Calculated properties

[HISS] beta-gallium oxide, N atom occupying an O lattice site (N_O), on the O site with 3 Ga neighbours at a mean 1.91 Å, net spin 0 μB at charge +3 and 1 μB at charge +2, in a metastable form at charge +3 (remark: one charge is never the lowest (negative U); a lower electronic state was found; such values missed their lab check): Franck–Condon relaxation energy in charge state +3 after a vertical transition from charge state +2 = 1.61 eV, Huang–Rhys S of the final charge state +3 after a vertical transition at the geometry of charge state +2 = 41, effective mode energy in charge state +3, one-dimensional +3/+2 configuration coordinate = 35 meV, Franck–Condon relaxation energy in charge state +2 after a vertical transition from charge state +3 = 1.69 eV, Huang–Rhys S of the final charge state +2 after a vertical transition at the geometry of charge state +3 = 43, effective mode energy in charge state +2, one-dimensional +3/+2 configuration coordinate = 36 meV
[DFT-HSE06] monoclinic hafnium oxide, Rh atom occupying a Hf lattice site (Rh_Hf), net spin 1 μB at charge -2 and 0 μB at charge -3, in a metastable form at charge -3 (remark: a lower electronic state was found; such values missed their lab check): Franck–Condon relaxation energy in charge state -2 after a vertical transition from charge state -3 = 2.03 eV, Franck–Condon relaxation energy in charge state -3 after a vertical transition from charge state -2 = 1.78 eV